Calculated properties

Sc$_2$IrO$_6$ (P4$_2$/mnm, No. 136) was studied in hybrid DFT (HSE06), where its calculated smallest direct gap equals 1.58 eV. Within DFT (r2SCAN), Hf2Os3Al2 (I4/mmm) is found to have a density ρ of 14.81 g/cm³, an energy relative to competing phases of -26 meV atom⁻¹, an E$_{coh}$ of 7.06 eV/atom and a DOS(E$_F$) of 0.03 per eV per atom. Within r2SCAN+rVV10, Ag16Cd7Mn2Sn7Te24S6I2 (Cm) is found to have an atomic volume of 31 Å3/atom. RuTeSe (P2$_1$3, No. 198) was studied in r2SCAN+rVV10, where its density ρ equals 8.60 g/cm³, its energy relative to competing phases equals 12 meV atom⁻¹ and its E$_{coh}$ equals 4.41 eV/atom.